Formula, Space group, System, Method, Remark, Result
the reaction CH3N(CH)CH2* → CH3N(C)CH2* + H* on Mo(110), -, -, optB88-vdW//rev-vdW-DF2, the same calculation in rev-vdW-DF2 missed its lab check, Ea from the adsorbed reactant 0.56 eV
CH3CHCO on the (0001) surface of cobalt, -, -, optB88-vdW//rev-vdW-DF2, the same calculation in rev-vdW-DF2 missed its lab check, "adsorption energy (negative values indicate binding) -1.56 eV; formation energy E_f with respect to gaseous CH4, H2O and H2 2.87 eV"
body-centered cubic tantalum, -, Cd(Ta), DFT (PBEsol), this method missed its lab check, "V_rel 1.6 Å3; formation energy sensitivity to equibiaxial tensile strain in the (110) plane, ∂E_form/∂ε -20 meV/%; strain derivative of the defect formation energy under uniaxial tension along [100] -5 meV/%"
the gas-phase dissociative ionization e⁻ + MoCp2Cl → MoCpCl⁺ + Cp + 2 e⁻, -, -, ωB97M-V//ωB97X-D3(BJ), not checked against measurements, thermodynamic threshold energy at 0 K 10.25 eV
gaseous Rh(acac), -, name: (acetylacetonato)rhodium, binary-encounter-Bethe (BEB) theory on Hartree-Fock orbitals with an ωB97M-V threshold, not checked against measurements; Hartree-Fock's electronic state may differ from DFT's; a ground state's spin is unsure; spin-contaminated, maximum total electron-impact ionization cross section 20.6 Å²; electron energy at which the ionization cross section peaks 80 eV
"hydroxylated m-ZrO2(-111), bridging OH coverage 4.5 nm⁻²", -, "reaction Ru(tmm)(CO)3 → Ru(tmm)(CO)2* + CO (Ru(tmm)(CO)3 = tricarbonyl(trimethylenemethane)ruthenium) at a full inhibitor layer of 3-hexyne (bound by hexyne + H* → C6H11*; 3.0 per nm²), 1.33 nm² supercell", r2SCAN+rVV10, "not checked against measurements; from a constrained structure, not a true saddle", "transition-state energy relative to the separated reactants 3.84 eV; activation energy Ea referenced to the adsorbed state 4.31 eV; ΔETS = ETS(with inhibitor) − ETS(without inhibitor), best site on each surface 3.14 eV"
a regular Si-Si bond with added O near the interface of SiO2 on Si(001) (model 3), -, 1.6 Å into the Si from interface 1, HISS, one site in one model; not checked against measurements, "Eb(O) at constant q = +1 (vs. free O atom, Eb > 0 means bound) 6.93 eV; Eb(O) at constant q = 0 (vs. free O atom, Eb > 0 means bound) 7.09 eV; dissociation energy to release a free O atom with the Fermi level at the VBM of Si (positive if bound) 7.09 eV; binding energy Eb with respect to a free O atom (EF at Si mid-gap, Eb > 0 if bound) 7.09 eV; oxygen binding energy referenced to the free atom for a Fermi level at the silicon conduction band edge (positive when bound) 7.09 eV"
ordered Hf0.5Zr0.5O2, P21, "Ti(Hf), ordered structure, atoms exchanged with the bulk elements", hybrid DFT (HSE06), a hybrid suits this metal reservoir poorly; not checked against measurements, "defect formation energy E^f for a mid-gap Fermi level 1.86 eV; defect charge state q (EF at midgap) 0.00 e; defect formation energy ΔHD,q (q = +2, EF = EV) -0.16 eV; defect formation energy ΔHD,q (q = 0, EF = EV) 1.86 eV; defect formation energy ΔHD,q (q = -1, EF = EV) 5.57 eV; defect formation energy ΔHD,q (q = -2, EF = EV) 10.67 eV"
IGZO (InGaZnO4), P2/m, "nearest-neighbor V(O)–V(Ga) pair, cation-ordered structure, O site coordinated by 2 Ga + 2 Zn (mean distance 1.99 Å), total magnetic moment 1 μB for q = 0 and 0 μB for q = -1", DD-r2SCAN, such values missed their lab check, emission FWHM at 0 K for electron capture in charge state 0 0.51 eV; emission FWHM at 0 K for hole capture in charge state -1 0.39 eV
reactant complex (RC) of the protolysis GaF3(g) + HCl(g) → GaClF2(g) + HF(g), -, spin-zero state, PW6B95-D3(BJ)//ωB97X-D3(BJ), not checked against measurements, 298 K enthalpy referenced to the isolated reactants -43.1 kJ mol⁻¹
"dried amorphous SiO2, with strained, exposed Si and 1.4 free OH per nm²", -, "reaction O-H* + SiMe3(NMe2) → O-SiMe3* + HNMe2 (first ligand exchange), 1.45 nm² cell", r2SCAN+rVV10, one patch of a glass that a learned potential made, new Si-O bond length in the product 1.65 angstrom
niobium monosulfide (NbS), P-6m2, "Fuchs–Sondheimer p = 0, no grain-boundary scattering, averaged over orientations", PBEsol + a Boltzmann size-effect model, not checked against measurements; its bulk resistivity comes from a calculation that missed its lab check, "line resistivity at 295 K (5 nm CD, aspect ratio 1) 33.2 μΩ cm; line resistivity at 295 K (10 nm CD, aspect ratio 1) 24.7 μΩ cm; line resistivity at 295 K (20 nm CD, aspect ratio 1) 20.6 μΩ cm; line resistivity at 295 K (50 nm CD, aspect ratio 1) 18.3 μΩ cm"
a stack of amorphous Al2O3 on β-Ga2O3(-201), -, interface 2, TASK, one small model of the interface; the same calculation in HSE06 missed its lab check, valence band offset (VBM of β-Ga2O3 less that of amorphous Al2O3) -0.72 eV; conduction band offset (CBM of amorphous Al2O3 less that of β-Ga2O3) 2.62 eV
"indium zinc oxide (amorphous, 1 In per 3 Zn)", -, "O atom (bonded to 1 In and 3 Zn; 3.69 Å from the defect) at interstitial H (charge -1; as H on metal; nearest metals Zn at 1.7 Å, Zn at 1.8 Å, Zn at 2.5 Å, Zn at 2.6 Å and Zn at 3.0 Å)", HSE06 on r2SCAN geometries, "such values missed their lab check; a learned potential made the glass; usually not the lowest form at this charge; includes a lasting rearrangement of the glass; the sign means little, as η is near 1", ¹⁷O QCC (C_Q) -1.38 MHz
"gaseous Co(C7H10N2)2(C8H5F3NO)2 (C7H10N2 has SMILES CN(C)c1ccncc1, C8H5F3NO has SMILES [O-]C(=Cc1ccccn1)C(F)(F)F)", -, "from the crystal with space group P-1, 1 formula unit per primitive cell", r2SCAN on an unrelaxed geometry taken from a crystal, -, energy of the S = 1/2 state relative to the S = 3/2 state 34 kJ/mol; energy of the S = 5/2 state relative to the S = 3/2 state 233 kJ/mol
germanium (Ge), Fd-3m, slip by 1/2[1-10] on the (110) plane, DFT (r2SCAN), not checked against measurements, "unstable stacking energy, atoms relaxed only perpendicular to the fault plane 1707 mJ/m²; position of the unstable stacking fault as a fraction of the slip vector (normal relaxation only) 0.5; theoretical shear strength from the maximum slope of the γ-surface slip path, with relaxation only perpendicular to the slip plane 14.54 GPa"
alpha-Al2O3, R-3c, "interstitial Al, charge +2, spin 1/2, about C3 symmetry, nucleus: O with 4 Al at 1.85 to 1.97 Å, 4.34 Å from the atom with the most spin, mean of 3 alike", hybrid DFT (HSE06), this charge is never the stable one, p-projected spin magnetization within the atom's PAW sphere 0.002 electrons
amorphous In-Ga-Zn-O (In:Ga:Zn = 1:1:4), -, "O atom (bonded to 1 In, 1 Ga and 1 Zn at 1.81 to 2.34 Å), pristine, quenched model 4", DFT (r2SCAN), such values missed their lab check; a learned potential made the glass, ¹⁷O QCC (C_Q) 4.77 MHz; asymmetry parameter of the nuclear quadrupole interaction 0.75
gas-phase dissociative ionization e⁻ + Se(tBu)Cl → Se(tBu)⁺ + Cl + 2 e⁻, -, -, PBE0-D3(BJ)//ωB97X-D3(BJ), not checked against measurements, thermodynamic threshold energy at 0 K 11.09 eV
reaction OsO3F(g) + e⁻ → OsO2F(g) + O⁻(g), -, -, B2GP-PLYP-D3(BJ)//ωB97X-D3(BJ), not checked against measurements, thermodynamic threshold energy at 0 K 2.45 eV
zinc-blende ZnSe, F-43m, As on Se's site, hybrid DFT (HSE06), -, "dNN(As–Zn) at q = 0 2.39 angstrom; As displacement from the ideal lattice site, charge state 0 0.06 angstrom"
Li2Pd, P6/mmm, r2SCAN lattice parameters and atomic positions, r2SCAN with spin–orbit coupling + Boltzmann transport with a constant mean free path, the same calculation in r2SCAN missed its lab check; the lattice has imaginary phonons at 295 K in one or more functionals; so anisotropic that a polycrystal's value can lie far from the mean, Hall carrier concentration nH at 295 K (from the magnitude of the mean RH) 2.81 ×10²² cm⁻³; Hall mobility per nm of mean free path at 295 K 1.74 cm2/V·s
otherwise H-saturated Si(110) surface, -, "band of the rock of SiH2 bonded to Cl and Si (mixed with the motion of the slab's own bonds; one mode per cell) at the reacting site before the step SiH2Cl* → SiH* + HCl(g) (at two bonded surface atoms (Si-SiH2Cl and Si-H)), cell area 1.3 nm²", rev-vdW-DF2, -, harmonic frequency 479 cm⁻¹
rhodium (Rh), Fm-3m, "free-standing (110) nanofilm (thickness 0.67 nm), slab of 5 atomic layers, ordered O adlayer (9.8 atoms/nm²) on the top surface", RPBE on rescaled r2SCAN geometries, this method missed its lab check on elements' work functions, "electron work function W, mean of the top and bottom sides 4.63 eV"